Formula & Space group & Case & Functional & Remark & ¹⁷⁷Hf HFC principal value A$_{ii}$ (lowest in magnitude) [MHz] & Hafnium-177 hyperfine interaction tensor eigenvalue with the middle absolute value [MHz] & ¹⁷⁷Hf HFC principal value A$_{ii}$ (greatest in magnitude) [MHz] \\
\hline
monoclinic HfO$_{2}$ & P2$_{1}$/c, #14 & Pd substituting for Hf, charge +2, spin 1, about C1 symmetry, nucleus: Hf with 7 O at 2.02 to 2.28 Å, 4.11 Å from the atom with the most spin & HSE06 & hardly checked against measurements for such a metal; the isotropic part lacks core polarization & -8.87 & -9.44 & -10.1 \\